## amorphous InGaZnO₄ quenched at 270 K/ps, O atom (bonded to 1 In, 1 Ga and 1 Zn; 3.72 Å from the defect) at an O vacancy (charge 0; the missing O was bonded to 1 In, 1 Ga and 2 Zn; nearest metals Ga at 1.5 Å, Zn at 1.8 Å, In at 2.3 Å, Zn at 2.6 Å and Ga at 3.4 Å)
HSE06 on r2SCAN geometries results
remark: such values missed their lab check; a learned potential made the glass; the structure isn't a minimum in HSE06; includes a lasting rearrangement of the glass
¹⁷O C_Q: 5.02 MHz

## loss of one I atom from adsorbed Al(CH₃)I to the Mo(110) surface, leaving Al(CH₃)* and I*
r2SCAN+rVV10//rev-vdW-DF2 results
remark: this method puts whole depositions too far uphill; an adsorbate has partly split; a pose with a barely broken bond is lower
ΔE of reaction with adsorbates at infinite separation: -0.31 eV

## β-silicon nitride (space group P6₃/m), migration of the P_N–V_N pair, path: the lowest for long-range travel along one line, charge +1
DFT-HSE06 results
remark: a rival form or path lies close; not checked against measurements
ΔV_m (> 0 if the migration barrier rises under compression): 2.0 Å3
biaxial strain sensitivity of the activation energy for migration, (001) plane, tension positive: -52 meV/%
lower limit over orientations of the slope of hopping barrier versus tensile strain, uniaxial loading along [100]: -152 meV/%
maximum strain derivative of the migration barrier over orientations, uniaxial stress along [100] (tensile strain positive): 69 meV/%

## single W adatom at a close-packed step on W(110)
transition-state theory on RPBE with r2SCAN+rVV10's prefactor results
remark: the same calculation in r2SCAN+rVV10 missed its lab check on barriers
hopping rate per path for step descent at 25 °C: 1.7e-23 s⁻¹
hopping rate per path for step descent at 100 °C: 2.1e-16 s⁻¹
hopping rate per path for step descent at 250 °C: 2.6e-08 s⁻¹
hopping rate per path for step descent at 400 °C: 0.00078 s⁻¹

## amorphous HfO₂ surface with an OH density of 6.7 nm⁻², methoxo(methyl)bis(methylcyclopentadienyl)hafnium adsorbed on a full inhibitor layer of acetic acid (bound by AcOH + OH* → C2H3O2* + H2O; 6.7 per nm²), 1.19 nm² cell, gas at 10 Pa
transition-state theory on HSE06-D3(BJ)//r2SCAN+rVV10 results
remark: not checked against measurements; one patch of a glass that a learned potential made; with estimated vibrations
log10 of the equilibrium fractional coverage of the molecular (non-dissociated) precursor state at 250 °C, ignoring its reactions: -6.8

## decomposition of chemisorbed or physisorbed Al(CH₂CHCH₂)I₂ to surface-bound Al(CH₂CHCH₂)I and I on Al/Ni-terminated NiAl(110)
r2SCAN+rVV10//rev-vdW-DF2 results
remark: this method puts whole depositions too far uphill; a bond is so stretched that an adsorbate may be little more than its pieces
ΔE of reaction with adsorbates at infinite separation: -0.11 eV

## clean (100) surface of NiO, reaction Ni* + 2 CH3COOH(g) → Ni vacancy holding 2 H + Ni(CH3COO)2(g) at a top Ni atom (originally bonded to 5 O), 1.38 nm² cell
RPBE//r2SCAN+rVV10 results
remark: r2SCAN+rVV10 missed its lab check on which materials etch; a structure isn't fully relaxed; another spin state is close in energy
overall reaction energy per atom removed: 0.29 eV

## single-layer MoS₂ with 2.9 adsorbed O atoms per nm², 1.40 nm² cell
r2SCAN+rVV10 results
remark: this coverage is unstable against its neighbours, or a lower structure was missed
initial-state mean Bader charge of the surface sulfur atoms that go on to bond 1 added O: -0.66 e
⟨q_Bader⟩ after modification, surface S coordinated by 1 added O: 0.56 e
⟨d(S–Mo)⟩ of the intact back bonds before modification for surface S bonded to 1 of the added O atoms: 2.403 Å
d_bb(S–Mo), mean over intact back bonds, after modification, surface S bonded to 1 added O: 2.373 Å